Simulation summary

With WC, we obtain for tetragonal LiYSe2 (I4_1/amd, tetragonal) (remark: doubtful: it includes the strain energy of another functional's geometry) a formation energy from the elements of -1.72 eV per atom.
With r2SCAN meta-GGA, we obtain for tetragonal Mn3Sn (P4mm, tetragonal) a formation energy from the elements of -0.07 eV per atom.
With optB88-vdW, we obtain for monoclinic ZnLa2 (C2/c, monoclinic) (remark: doubtful: it includes the strain energy of another functional's geometry) a formation energy from the elements of -0.13 eV per atom.
With r2SCAN meta-GGA, we obtain for Mg3ZnSeTe3 (Cm) a formation energy from the elements of -1.00 eV per atom.
Calculations on NaCuS (P4/nmm) with mBEEF yield a formation energy from the elements of -0.72 eV per atom.
Calculations on trigonal CsSrBiBr6 (P312, trigonal) with PBEsol+D3(BJ) (remark: doubtful: it includes the strain energy of another functional's geometry) yield a formation energy from the elements of -1.68 eV per atom.
With PET-MAD-S 1.6+D3(BJ) (machine-learned potential), we obtain for rhombohedral Ca2HgZnS4 (R3m, rhombohedral) a formation energy from the elements of -1.36 eV per atom.
With HSE06 hybrid DFT, we obtain for tetragonal SrAlGaGe2 (I-4m2, tetragonal) a formation energy from the elements of -0.32 eV per atom.
Calculations on trigonal NaRhS2 (P-3m1, trigonal) with SevenNet-0 (machine-learned potential) yield a formation energy from the elements of -0.73 eV per atom.
With DFT (PBEsol), we obtain for rhombohedral GaSi2Ge (R3m, rhombohedral) a formation energy from the elements of 0.29 eV per atom.
With MACE-MPA-0+D3(BJ) (machine-learned potential), we obtain for Cd2SiO4 (I-42m) a formation energy from the elements of -1.99 eV per atom.
With HSE06 hybrid DFT, we obtain for monoclinic Ag2In (Cm, monoclinic) a formation energy from the elements of -0.05 eV per atom.
Calculations on orthorhombic Mn2Fe3 (Fmmm, orthorhombic) with HSE06 hybrid DFT (remark: doubtful: it relaxed to a cell whose proportions differ from the given one's by over 8%) yield a formation energy from the elements of 0.16 eV per atom.
Calculations on Li2LaAlO4 (I-42m) with WC (remark: doubtful: it includes the strain energy of another functional's geometry) yield a formation energy from the elements of -2.95 eV per atom.
With DFT (PBEsol), we obtain for tetragonal TiTa2Nb3 (P4/mmm, tetragonal) a formation energy from the elements of 0.03 eV per atom.
With HSE06 hybrid DFT, we obtain for monoclinic KNaCdO2 (C2/m, monoclinic) a formation energy from the elements of -1.13 eV per atom.
With DFT-LDA, we obtain for tetragonal LaAg2Ga2 (I4/mmm, tetragonal) a formation energy from the elements of -0.47 eV per atom.
Calculations on Mg4Sn3GeSb8 (P1) with DFT-LDA (remark: doubtful: it includes the strain energy of another functional's geometry) yield a formation energy from the elements of -0.06 eV per atom.
With BLYP, we obtain for rhombohedral ScInN2 (R-3m, rhombohedral) a formation energy from the elements of -0.70 eV per atom.
Calculations on monoclinic TaVC (Cm, monoclinic) with PET-OMat-S (machine-learned potential) yield a formation energy from the elements of -0.50 eV per atom.
Calculations on tetragonal NaInGa2S4 (I4/m, tetragonal) with PET-OMat-S (machine-learned potential) yield a formation energy from the elements of -0.68 eV per atom.
With PET-MAD-S 1.6 (machine-learned potential), we obtain for MgCdHgZnS4 (Pm) a formation energy from the elements of -0.93 eV per atom.
Calculations on monoclinic Sn2STeSe2 (Cm, monoclinic) with RPA@r2SCAN yield a formation energy from the elements of -0.31 eV per atom.
Calculations on Hf2Ta3WC6 (P-3m1) with DFT-LDA (remark: doubtful: it includes the strain energy of another functional's geometry) yield a formation energy from the elements of -0.67 eV per atom.
With r2SCAN meta-GGA, we obtain for triclinic RbHgBiBrCl5 (P1, triclinic) a formation energy from the elements of -1.27 eV per atom.
Calculations on orthorhombic LuTiGe4 (Amm2, orthorhombic) with PET-OMAD-S (machine-learned potential) yield a formation energy from the elements of -0.57 eV per atom.
Calculations on tetragonal TiNbGe (P4/nmm, tetragonal) with r2SCAN meta-GGA yield a formation energy from the elements of -0.56 eV per atom.
Calculations on trigonal Ti5HfN6 (P-3m1, trigonal) with DFT-LDA (remark: doubtful: it includes the strain energy of another functional's geometry) yield a formation energy from the elements of -2.16 eV per atom.
Calculations on Ba3InO (Pm-3m) with DFT (PBEsol) yield a formation energy from the elements of -1.28 eV per atom.
With r2SCAN+D3(BJ)-ATM, we obtain for LaHfTaO6 (P42nm) a formation energy from the elements of -3.50 eV per atom.
With mBEEF, we obtain for LuNi4Au (F-43m) a formation energy from the elements of -0.41 eV per atom.
Calculations on Nb6Pt3CuNi2 (C2/m) with DFT (PBEsol) yield a formation energy from the elements of -0.40 eV per atom.